Simulation summary

tetragonal Ge2LaPd4 (P4_2/mnm), Sn_Ge center, 1/8 substitution / MS-B86bl / D(E) averaged from about 0.4 eV below to about 0.4 eV above E_F 0.542 states/eV per atom
RuCoGaSi (F-43m), neutral Ga-on-Si antisite, 32-atom cell / GGA-PBEsol / D(E) averaged from about 0.4 eV below to about 0.4 eV above E_F 0.410 states/eV per atom
cubic Al2LaSc (Fm-3m), neutral V_La center, 32 atoms per supercell / SCAN+rVV10 / D(E) averaged from about 0.4 eV below to about 0.4 eV above E_F 0.608 states/eV per atom
trigonal zirconium ruthenium phosphide (P31m), As_P center (next to 3 Ru and 6 Zr), 1/9 substitution / LAK (remark: doubtful: the average over energy may be far from the value at the Fermi level itself, and can even change the other way) / D(E) averaged from about 0.4 eV below to about 0.4 eV above E_F 0.467 states/eV per atom
trigonal Pt2S2Se4Zr (P3m1), As_S center (next to 3 Pt), dopant: As, 25% / OFR2 / D(E) averaged from about 0.4 eV below to about 0.4 eV above E_F 0.239 states/eV per atom
tetragonal HfSi4Ta4V (P4/m) / r²SCAN / D(E) averaged from about 0.4 eV below to about 0.4 eV above E_F 0.494 states/eV per atom / excess enthalpy over a mechanical mixture of P4/mbm VTa2Si2 and P4/mbm HfTa2Si2 25.12 meV atom⁻¹
Ba2Pd4GaSb3 (P-4m2) / vdW-DF-cx / D(E) averaged from about 0.4 eV below to about 0.4 eV above E_F 0.541 states/eV per atom
tetragonal AsCu3S4 / WC / D(E) averaged from about 0.4 eV below to about 0.4 eV above E_F 0.238 states/eV per atom